Simulation summary

surplus Ru atom in BPSG with three B and two P atoms per 14 Si atoms, total charge +2, EF halfway between the band edges, sample mean over cells with the metal at each cell's lowest-energy site; PBEsol on r2SCAN geometries (remark: not checked against measurements; the glass is a bond-switching model); solution energy relative to bulk Ru 6.57 eV; solution energy relative to a free Ru atom -1.20 eV
WSi2 (tungsten disilicide) (I4/mmm), interstitial Ni (Ni_i); PBEsol on r2SCAN geometries (remark: not checked against measurements; may not be converged with the cell's size); solution energy of Ni relative to bulk Ni 1.74 eV
amorphous Si4O5N2, one HF molecule, at one cell's lowest site, centred 2.57 Å from the nearest atom of the undisturbed glass, closest contact H to O 1.63 Å; r2SCAN on r2SCAN+rVV10 geometries (remark: not checked against measurements; a learned potential made the glass; for the intact gas, which may also react with the glass); solution energy (relative to the free gas, negative if bound) -0.42 eV
Ta_i in amorphous Ta75Si25, inserted into the largest voids, then relaxed, average over sites; r²SCAN (remark: not checked against measurements; a learned potential made the glass); solution energy relative to bulk Ta 1.50 eV
excess Zn atom dissolved in OSG (SiCOH) with 1 methyl : 3 Si, total charge +2, EF halfway between the band edges, sample mean over cells with the metal at each cell's lowest-energy site; HSE06 on r2SCAN geometries (remark: not checked against measurements; the glass is a bond-switching model); solution energy relative to a free Zn atom 1.78 eV
Ru_i in amorphous Nb2O5, total charge +4, EF halfway between the band edges, sample mean over cells with the metal at each cell's lowest-energy site; r²SCAN (remark: not checked against measurements; a learned potential made the glass; the glass settled further in some cells); solution energy relative to bulk Ru -0.17 eV; solution energy relative to a free Ru atom -6.44 eV
an extra Na atom in silicon-rich hydrogenated amorphous silicon nitride (SiN:H) with 13% H, charge 0, mean over cells' lowest sites; PBEsol on r2SCAN geometries (remark: not checked against measurements; the glass is a bond-switching model; charge or spin leaves the guest in some cells); solution energy relative to bulk Na -0.15 eV; solution energy relative to a free Na atom -1.30 eV
isolated Mo atom dissolved interstitially in an amorphous Si-rich SiN:H dielectric (H atomic fraction 13%), total charge +3, EF halfway between the band edges, sample mean over cells with the metal at each cell's lowest-energy site; HSE06 on r2SCAN geometries (remark: not checked against measurements; the glass is a bond-switching model; charge or spin leaves the guest in some cells); solution energy relative to a free Mo atom 0.00 eV
Al3Sc (scandium trialuminide) (Pm-3m), Sc-site Ag (Ag_Sc); RPBE on r2SCAN geometries (remark: not checked against measurements); E_sol(Ag), μ_Ag = E_bulk(Ag), μ_Sc = E_bulk(Sc) 2.60 eV
Ti2AlC (P63/mmc), Ti-site Ru (Ru_Ti); RPBE on r2SCAN geometries (remark: not checked against measurements); E_sol(Ru), μ_Ru = E_bulk(Ru), μ_Ti = E_bulk(Ti) 1.13 eV
interstitial Zn in PSG, P/Si = 0.125, total charge +1, EF halfway between the band edges, sample mean over cells with the metal at each cell's lowest-energy site; r²SCAN (remark: not checked against measurements; the glass is a bond-switching model); solution energy relative to bulk Zn 1.63 eV; solution energy relative to a free Zn atom 0.15 eV
an extra Cu atom in fluorosilicate glass (SiOF) with 7% F, charge 0, mean over cells' lowest sites; PBEsol on r2SCAN geometries (remark: not checked against measurements; the glass is a bond-switching model); solution energy relative to bulk Cu 3.82 eV; solution energy relative to a free Cu atom -0.25 eV
borophosphosilicate glass with three B and two P to 14 Si (modelled as Si28B6P4O75), one CO molecule, at one cell's lowest site, centred 3.03 Å from the nearest atom of the undisturbed glass, closest contact O to O 2.83 Å; r2SCAN+rVV10 (remark: not checked against measurements; the glass is a bond-switching model); solution energy (relative to the free gas, negative if bound) -0.33 eV; ZPE correction to the solution energy 0.04 eV
a-SiOₓ with x = 1.5 and one extra Ga atom, total charge +1, EF halfway between the band edges, sample mean over cells with the metal at each cell's lowest-energy site; r²SCAN (remark: not checked against measurements; the glass is a bond-switching model); solution energy relative to bulk Ga 1.74 eV; solution energy relative to a free Ga atom -1.10 eV
organosilicate glass (SiCOH) with CH2 as a quarter of its bridges (modelled as Si32C16O48H32), one triplet O2 molecule, at one cell's lowest site, centred 3.05 Å from the nearest atom of the undisturbed glass, closest contact O to H 2.65 Å; r2SCAN+rVV10 (remark: not checked against measurements; the glass is a bond-switching model; the search can miss sites where the gas takes an electron or reacts); solution energy (relative to the free gas, negative if bound) -0.29 eV; ZPE correction to the solution energy 0.02 eV
an extra Co atom in amorphous SiO2, charge +2, Fermi level at mid-gap, mean over cells' lowest sites; DD-PBE0 on r2SCAN geometries (remark: not checked against measurements; a learned potential made the glass); solution energy relative to a free Co atom -1.76 eV
Li dissolved interstitially in a-SiCN:H with 21% H, q = 0, average of the lowest-energy sites of the cells; DD-PBE0 on r2SCAN geometries (remark: not checked against measurements; the glass is a bond-switching model; the guest binds to a flaw of the glass in some cells; the glass settled further in some cells; charge or spin leaves the guest in some cells); solution energy relative to a free Li atom -2.63 eV
Ti5Si3 (P63/mcm), interstitial Mo; optB86b-vdW on r2SCAN geometries (remark: not checked against measurements; a lower, disordered structure isn't counted; it pushes an atom of Si off its site); solution energy of Mo relative to bulk Mo 2.44 eV
extra Cu atom in borosilicate glass with four B to 15 Si, q = 0, average of the lowest-energy sites of the cells; HSE06 on r2SCAN geometries (remark: not checked against measurements; the glass is a bond-switching model); solution energy relative to a free Cu atom 0.15 eV
CoSi2 (Fm-3m), Ni on Co's site, rich limits set by the pure elements or spontaneous vacancies, ignoring other compounds; optB86b-vdW on r2SCAN geometries (remark: not checked against measurements); defect formation energy of dissolved Ni, Co-rich chemical potentials, bulk Ni reference 0.01 eV; defect formation energy of dissolved Ni, Si-rich chemical potentials, bulk Ni reference -1.34 eV
Rh_i in a-SiN:H ([H] = 20 at.%), q = 0, average of the lowest-energy sites of the cells; PBEsol on r2SCAN geometries (remark: not checked against measurements; the glass is a bond-switching model; the glass settled further in some cells; the guest binds to a flaw of the glass in some cells); solution energy relative to bulk Rh 1.75 eV; solution energy relative to a free Rh atom -4.92 eV
TiSi2 (titanium disilicide) (Fddd), V_Si–O complex, O coordinated by 1 Si and 2 Ti, vacancy formation energy included, O referenced to O2 gas and removed Si to elemental Si; r²SCAN (remark: not checked against measurements); heat of solution without zero-point correction -0.59 eV; solution energy E_sol including zero-point energy -0.56 eV
TaC (tantalum carbide) (Fm-3m), Ta-site Mo (Mo_Ta), rich limits from the elemental reference phases or the onset of spontaneous vacancy formation, neglecting secondary compound phases; r²SCAN (remark: not checked against measurements); defect formation energy of dissolved Mo, Ta-rich chemical potentials, bulk Mo reference 0.77 eV; defect formation energy of dissolved Mo, C-rich chemical potentials, bulk Mo reference 0.14 eV
an extra Ru atom in porous organosilicate glass (SiCOH) with two methyl groups to three Si, charge +1, Fermi level at mid-gap, mean over cells' lowest sites; PBEsol on r2SCAN geometries (remark: not checked against measurements; the glass is a bond-switching model); solution energy relative to bulk Ru 6.13 eV; solution energy relative to a free Ru atom -1.64 eV